Simulation summary

a-InGaZnO₄ at a low density of 5.24 g/cm³, In atom (bonded to 5 O; 3.47 Å from the defect) at interstitial H (charge -1; as a hydroxyl; nearest metals Zn at 2.7 Å, In at 2.7 Å, Ga at 3.0 Å, Ga at 3.1 Å and In at 3.2 Å) by r2SCAN (remark: such values missed their lab check, which had only other elements; a learned potential made the glass; metals trap two of the electrons, and in HSE06 such forms are almost never as stable as charge +1; includes a lasting rearrangement of the glass) => indium-115 quadrupolar coupling C_Q 216 MHz, asymmetry η_Q of the quadrupole coupling tensor 0.81
amorphous In-Zn oxide (In:Zn = 1:1), In atom (bonded to 5 O at 2.04 to 2.32 Å), defect-free, quenched sample 1 by r2SCAN with semicore states (remark: such values missed their lab check, which had only other elements; a learned potential made the glass) => indium-115 quadrupolar coupling C_Q -219 MHz
amorphous In-Ga-Zn oxide (In:Ga:Zn = 10:1:1), In atom (bonded to 5 O and 1 H; to 5 O without the defect; 2.24 Å from the defect) at interstitial H (charge -1; as H on metal; nearest metals In at 1.9 Å, In at 2.2 Å, In at 2.5 Å, In at 3.4 Å and In at 3.6 Å) by HSE06 on r2SCAN geometries (remark: such values missed their lab check, which had only other elements; a learned potential made the glass; usually not the lowest form at this charge; includes a lasting rearrangement of the glass) => indium-115 quadrupolar coupling C_Q 184 MHz
a-InGaZnO (In:Ga:Zn = 4:2:3), In atom (bonded to 5 O at 2.11 to 2.19 Å), quenched structure 5, no defects by HSE06 on r2SCAN geometries (remark: such values missed their lab check, which had only other elements; a learned potential made the glass) => indium-115 quadrupolar coupling C_Q 204 MHz
a-InGaZnO (In:Ga:Zn = 2:3:1), In atom (bonded to 5 O at 2.09 to 2.36 Å), quenched structure 1, no defects by HSE06 on r2SCAN geometries (remark: such values missed their lab check, which had only other elements; a learned potential made the glass) => indium-115 quadrupolar coupling C_Q 162 MHz
amorphous In-Ga-Zn oxide (In:Ga:Zn = 3:2:1), In atom (bonded to 5 O at 2.06 to 2.30 Å), defect-free, quenched sample 2 by HSE06 on r2SCAN geometries (remark: such values missed their lab check, which had only other elements; a learned potential made the glass) => indium-115 quadrupolar coupling C_Q 359 MHz
a-InGaZnO (In:Ga:Zn = 1:2:1), In atom (bonded to 6 O; 3.04 Å from the defect) at interstitial H (charge -1; as a hydroxyl; nearest metals In at 2.5 Å, In at 2.6 Å, In at 2.6 Å, Ga at 2.9 Å and In at 3.0 Å) by HSE06 on r2SCAN geometries (remark: such values missed their lab check, which had only other elements; a learned potential made the glass; it may ionize in a larger cell; metals trap two of the electrons, and in HSE06 such forms are almost never as stable as charge +1; includes a lasting rearrangement of the glass) => indium-115 quadrupolar coupling C_Q 106 MHz
a-InGaZnO (In:Ga:Zn = 3:1:2), In atom (bonded to 5 O; 3.96 Å from the defect) at an O vacancy (charge +2; the missing O was bonded to 1 In, 1 Ga and 2 Zn; nearest metals Zn at 2.0 Å, Zn at 2.3 Å, In at 2.6 Å, Ga at 2.6 Å and In at 3.3 Å) by r2SCAN (remark: such values missed their lab check, which had only other elements; a learned potential made the glass) => indium-115 quadrupolar coupling C_Q -153 MHz, asymmetry η_Q of the quadrupole coupling tensor 0.81
a-InGaZnO (In:Ga:Zn = 2:1:1), In atom (bonded to 6 O and 1 H; to 6 O without the defect; 2.01 Å from the defect) at interstitial H (charge -1; as H on metal; nearest metals Ga at 1.9 Å, In at 2.0 Å, Zn at 2.5 Å, In at 3.0 Å and In at 3.1 Å) by r2SCAN (remark: such values missed their lab check, which had only other elements; a learned potential made the glass; usually not the lowest form at this charge) => indium-115 quadrupolar coupling C_Q 126 MHz, asymmetry η_Q of the quadrupole coupling tensor 0.46
amorphous indium zinc oxide with an atomic In:Zn ratio of 5:1, In atom (bonded to 5 O at 2.08 to 2.28 Å) (the lower in coupling of 2 such), quenched structure 1, no defects by r2SCAN (remark: such values missed their lab check, which had only other elements; a learned potential made the glass) => indium-115 quadrupolar coupling C_Q -266 MHz, asymmetry η_Q of the quadrupole coupling tensor 0.84
a-InGaZnO (In:Ga:Zn = 2:1:2), In atom (bonded to 5 O; 2.86 Å from the defect) at interstitial H (charge -1; as a hydroxyl; nearest metals In at 2.6 Å, Zn at 2.7 Å, In at 2.7 Å, In at 2.7 Å and In at 2.8 Å) by HSE06 on r2SCAN geometries (remark: such values missed their lab check, which had only other elements; a learned potential made the glass; it may ionize in a larger cell; metals trap two of the electrons, and in HSE06 such forms are almost never as stable as charge +1; includes a lasting rearrangement of the glass) => indium-115 quadrupolar coupling C_Q 318 MHz
amorphous In-Ga oxide (In:Ga = 3:1), In atom (bonded to 6 O; 3.67 Å from the defect) at an O vacancy holding one H (charge -1; as H on metal; the missing O was bonded to 3 In and 1 Ga; nearest metals Ga at 1.3 Å, In at 1.7 Å, In at 2.6 Å, In at 2.6 Å and In at 3.7 Å) by r2SCAN (remark: such values missed their lab check, which had only other elements; a learned potential made the glass; metals trap two of the electrons, and in HSE06 such forms are almost never as stable as charge +1; the sign means little, as η is near 1) => indium-115 quadrupolar coupling C_Q 152 MHz, asymmetry η_Q of the quadrupole coupling tensor 0.94
a-InGaZnO (In:Ga:Zn = 1:1:2), In atom (bonded to 5 O; to 6 O without the defect; 2.45 Å from the defect) at an O vacancy (charge +2; the missing O was bonded to 1 In, 1 Ga and 2 Zn; nearest metals Zn at 2.4 Å, In at 2.5 Å, Zn at 2.7 Å, Zn at 2.9 Å and Ga at 3.0 Å) by r2SCAN (remark: such values missed their lab check, which had only other elements; a learned potential made the glass; includes a lasting rearrangement of the glass; the sign means little, as η is near 1) => indium-115 quadrupolar coupling C_Q -268 MHz, asymmetry η_Q of the quadrupole coupling tensor 0.92
a-InGaZnO (In:Ga:Zn = 5:1:6), In atom (bonded to 6 O at 2.08 to 2.33 Å) (the higher in coupling of 2 such), quenched structure 3, no defects by HSE06 on r2SCAN geometries (remark: such values missed their lab check, which had only other elements; a learned potential made the glass) => indium-115 quadrupolar coupling C_Q 188 MHz
amorphous In-Ga-Zn oxide (In:Ga:Zn = 4:1:1), In atom (bonded to 6 O; 2.93 Å from the defect) at an O vacancy holding two H (charge +2; as one H on metal and a hydroxyl; the missing O was bonded to 3 In and 1 Ga; nearest metals In at 2.2 Å, In at 2.2 Å, In at 2.3 Å, Ga at 2.4 Å and In at 3.1 Å) by LAK on r2SCAN geometries (remark: such values missed their lab check, which had only other elements; a learned potential made the glass) => indium-115 quadrupolar coupling C_Q 218 MHz
glassy In₂O₃, In atom (bonded to 5 O; 3.91 Å from the defect) at interstitial H (charge -1; as a hydroxyl; nearest metals In at 2.6 Å, In at 2.6 Å, In at 2.8 Å, In at 2.9 Å and In at 3.0 Å) by HSE06 on r2SCAN geometries (remark: such values missed their lab check, which had only other elements; a learned potential made the glass; it may ionize in a larger cell; metals trap two of the electrons, and in HSE06 such forms are almost never as stable as charge +1; includes a lasting rearrangement of the glass) => indium-115 quadrupolar coupling C_Q -227 MHz